Calculated properties

Formula, Space group, Method, Result
Sr3Mn2RuO9, P-3m1, r²SCAN+U, per-atom electron population of the occupied Mn(3d) states 4.8; barycentre of the filled part of the Mn 3d band referenced to the Fermi energy -4.46 eV; per-atom electron population of the occupied Ru(4d) states 5.6; barycentre of the filled part of the Ru 4d band referenced to the Fermi energy -4.94 eV; per-atom electron population of the occupied O(2p) states 5.1; barycentre of the filled part of the O 2p band referenced to the Fermi energy -3.41 eV
LaMn2P2, I4/mmm, r2SCAN, barycentre of the filled part of the P 3p band referenced to the Fermi energy -3.94 eV
Pd2PtAs, Cmcm, r2SCAN, reflectivity at 450 nm 46 %; reflectivity at 550 nm 54 %; reflectivity at 633 nm 57 %; reflectivity at 650 nm 57 %
Ac2ZrP2N6, R-3m, r2SCAN, me* 0.71 m_0